1. Cu$_2$CdGeSe$_2$Te$_2$ (Fmm2, orthorhombic): PET-OMAD-S (machine-learned potential) (remark: without LO-TO splitting) highest zone-center phonon frequency 236 cm-1
2. AcLaTl$_2$Te$_3$Se (C2/m, monoclinic), Cm configuration, 42% heteroatomic pairs: HSE06 volume 38.2 Å³/atom